Computed values

When Al2Ag2SSe3 in C2 is calculated with TASK (remark: doubtful), the hole conductivity effective mass (directional harmonic mean) is 0.808 m0. We ran TPSS on AcHO2 in P2_1/m (remark: doubtful) and found that its hole conductivity effective mass (directional harmonic mean) is 3.741 m0. We ran r²SCAN+D3(BJ) on FeC6Sn2N6 in P-3 and found that its hole conductivity effective mass (directional harmonic mean) is 2.681 m0. When K2CdSiTe4 in I-42m is calculated with revTPSS (remark: doubtful), the hole conductivity effective mass (directional harmonic mean) is 0.704 m0. When Ba3Na3AsSb2 in P-62m is calculated with mBJ, the hole conductivity effective mass (directional harmonic mean) is 0.362 m0. When SnGeSe3 in P2_1/c is calculated with r²SCAN+rVV10, the hole conductivity effective mass (directional harmonic mean) is 0.836 m0. We ran MVS on K2Li2SnTe4 in Fmm2 and found that its hole conductivity effective mass (directional harmonic mean) is 0.692 m0. We ran DFT (PBEsol) on BaSrZn2O4 in Amm2 (remark: doubtful) and found that its hole conductivity effective mass (directional harmonic mean) is 1.188 m0. We ran DFT-LDA on SnGeBi4Se8 in Cm (remark: doubtful: the gap is so narrow that the bands may be inverted) and found that its hole conductivity effective mass (directional harmonic mean) is 0.112 m0. We ran r2SCAN meta-GGA on IrSc2Lu4O12 in P1 (remark: doubtful) and found that its hole conductivity effective mass (directional harmonic mean) is 2.744 m0. When HgZn2MgSSe3 in Pm is calculated with r2SCAN meta-GGA, the hole conductivity effective mass (directional harmonic mean) is 0.322 m0. When GaNi2AgF8 in Cmmm is calculated with r2SCAN meta-GGA (remark: doubtful), the hole conductivity effective mass (directional harmonic mean) is 3.023 m0. When Ti4N4SO in Cm is calculated with r2SCAN meta-GGA, the hole conductivity effective mass (directional harmonic mean) is 3.250 m0 and the highest Gamma-point phonon wavenumber of the calculated cell is 872.5 cm^-1. We ran DFT-LDA on SnPb3Se2Te2 in Cm (remark: doubtful) and found that its hole conductivity effective mass (directional harmonic mean) is 0.194 m0. When Sn2BeMgAs4 in I-4 is calculated with HSE06 hybrid DFT, the hole conductivity effective mass (directional harmonic mean) is 0.192 m0. When ZnCd3STe3 in R3m is calculated with r²SCAN+D3(BJ)-ATM+SOC, the hole conductivity effective mass (directional harmonic mean) is 0.174 m0.